Simulation summary

With DFT-r2SCAN, we obtain for CF2La3N in #11 a formation energy of -2.23 eV/atom.
Calculations on SnRu2Mo4Se8 in P-1 with r²SCAN+rVV10 yield a formation energy of -0.52 eV/atom.
With rev-vdW-DF2, we obtain for Cl12Na2PbZn3 in #162 a formation energy of -1.26 eV/atom.
With DFT-r2SCAN, we obtain for Li5HO2 in Imm2 a formation energy of -1.55 eV/atom.
With DFT-PBEsol, we obtain for As2OsPdZr2 in #11 a formation energy of -0.87 eV/atom.
With DFT-r2SCAN, we obtain for PbRh2Th2 in #15 a formation energy of -0.74 eV/atom.
With r²SCAN+rVV10, we obtain for RaSeS in C2/m a formation energy of -1.54 eV/atom.
With DFT-r2SCAN, we obtain for P4Rh6Sc in #174 a formation energy of -0.95 eV/atom.
With DFT-r2SCAN, we obtain for LaYAl2O6 in Pmn21 a formation energy of -3.60 eV/atom.
With r²SCAN+rVV10, we obtain for Cs2GeI4 in #42 a formation energy of -1.17 eV/atom.
With r²SCAN+rVV10, we obtain for BeTe in F-43m a formation energy of -0.46 eV/atom.
Calculations on LaThTc3Os in C2/m with DFT-PBE yield a formation energy of -0.07 eV/atom.
Calculations on AlO6RbSe2 in #166 with DFT-r2SCAN yield a formation energy of -1.69 eV/atom.
With DFT-r2SCAN, we obtain for FLi in #225 a formation energy of -3.17 eV/atom. When FLi (Fm-3m) is measured, the formation enthalpy is -145.57 kcal/mol (298 K).
With r²SCAN+rVV10, we obtain for Ba5P3Cl in P63/mcm a formation energy of -1.58 eV/atom.
With DFT-r2SCAN, we obtain for Ge2O7Tm2 in #12 a formation energy of -2.88 eV/atom.